Simulation summary

[r²SCAN+rVV10] a-Hf₂Si₂O₅N₂, reaction Si-O + HF → Si-F + H-O of one molecule with one Si-O bond, at one 1.64 Å bond picked for a low transition state and for a low product, with the attacked Si bonded to 3 O and 1 N, and the leaving O to 1 Si and 2 Hf at angles of 90° and 138° to the bond, before the molecule comes (remark: a learned potential made the glass): Bader effective charge of the Si being attacked = 3.18 e, Bader charge of the leaving oxygen = -1.52 e
[PBE0-D3(BJ)//ωB97X-D3(BJ)] gas-phase dissociative electron attachment e⁻ + Co(NH2)(chd) → Co(NH2)⁻ + chd, chd: 1,3-cyclohexadiene (remark: not checked against measurements; a ground state's spin is unsure): thermochemical reaction threshold ΔE(0 K) = 0.99 eV
[scalar-relativistic CCSD(T)] Mo + La system (two neutral atoms in free space), lowest electronic state found, head-on collision, by centre-of-mass energy (remark: not checked against measurements; less sure, as one determinant describes the pair poorly): minimum internuclear distance at a collision energy of 300 eV = 0.970 Å
[r²SCAN+rVV10] H-covered Ge(001)-2×1, with its top layer of Si, band of the scissor of SiH2 bonded to two Ge (2 modes per cell) at the reacting site before the step H* + H* → H2(g) (with both atoms from the first of two neighbouring top atoms that aren't dimerised (SiH-H and SiH-H); each site atom also has an outer H), 2.6 nm² cell: mean harmonic wavenumber weighted by IR intensity = 909 cm⁻¹, harmonic frequency with H replaced by D = 656 cm⁻¹
[DFT (r2SCAN)] zincblende AlP (F4̄3m), interstitial Mo (remark: the spin is unsure; a lower state may be missing): m_loc(Mo), q = +1, PAW-sphere projection = 0.69 μ_B
[r²SCAN+rVV10] α-cristobalite SiO2(101) with 4.9 single silanols per nm², etch step (*O)3Si(CF3) + H2O(g) → (*O)3Si(OH) + CHF3(g) (H2O replacing CF3), 1.63 nm² cell: length of the newly formed Si–O bond in the product = 1.63 Å
[ωB97M-V//ωB97X-D3(BJ)] dissociation of an isolated HfCl(NH₂)₂ molecule into Hf(NH₂)₂ and Cl⁻ upon capture of a free electron (remark: not checked against measurements; the spin-orbit correction may lower a closed shell slightly too much): thermochemical reaction threshold ΔE(0 K) = 1.57 eV
[r²SCAN+rVV10] RuCp2 adsorbed on Mo(110), with half a layer of O in threefold hollows (2×1), coverage 0.89 per nm², intact: surface deformation energy = 0.03 eV, adsorbate preparation energy = 0.02 eV, E_int between the deformed adsorbate and surface = -0.86 eV, Ec^nl contribution to E_ads = -0.54 eV
[r²SCAN with semicore states] amorphous oxide of Ga and Zn in the atomic ratio 1:1, Zn atom (bonded to 4 O at 1.96 to 2.05 Å), defect-free, quenched sample 1 (remark: such values missed their lab check; a learned potential made the glass): ⁶⁷Zn quadrupolar coupling constant C_Q = 22.2 MHz
[rev-vdW-DF2//r²SCAN+rVV10] Pt(MeCp)Me3 adsorbed on Si0.5Ge0.5(100)-(2×1), with one Cl on each dimer atom, coverage 0.82 per nm², intact (remark: not checked against measurements; one random arrangement of the alloy): E_ads (negative for stable adsorption) = -0.46 eV
[r²SCAN+rVV10] Cd-doped Pbcn HfO₂ (3.12 cat.% Cd) with compensating O vacancies on 1.56% of O sites, stress-free, one quasi-random Hf31CdO63 cell: ECN of Cd = 4.9, mean bond length around Cd = 2.218 Å, ECN of Hf = 5.8, mean bond length around Hf = 2.077 Å, ECN of O = 2.9, mean bond length around O = 2.080 Å
[r²SCAN + harmonic transition-state theory] oxygen vacancy near the a-SiO₂/a-InGaZnO₄ interface (model 2), 1.8 Å into the amorphous SiO2 from interface 2, total charge +2, reaction: H in the O vacancy + H on a nearby anion → the vacancy + H2 (remark: one path at one site in one model; only H's modes are counted, with one too many at the saddle; no tunnelling; not checked against measurements): KIE (kH/kD) of the forward reaction at 125 °C = 2.3, KIE (kH/kD) of the forward reaction at 400 °C = 1.4, kinetic isotope effect on the reverse rate constant, kH/kD, at 125 °C = 0.9, kinetic isotope effect on the reverse rate constant, kH/kD, at 400 °C = 1.1